First-principles data

* Ni2MnSe4 (space group C2/m): r2SCAN theoretical electronic band gap 0.00 eV
* Cs2ZrBr4F2 (space group C2/m): r2SCAN+rVV10 cesium 5p occupation number per atom 6.0, barycentre of the filled part of the Cs 5p band referenced to the valence band edge Ev -6.44 eV, zirconium 4d occupation number per atom 1.9, barycentre of the filled part of the Zr 4d band referenced to the valence band edge Ev -2.89 eV, bromine 4p occupation number per atom 5.5, barycentre of the filled part of the Br 4p band referenced to the valence band edge Ev -1.14 eV
* ScZr2Cu (space group Immm): r2SCAN E_f -0.05 eV atom⁻¹
* Ba2CoInO5 (space group P2_1): HSE06 theoretical electronic band gap 3.28 eV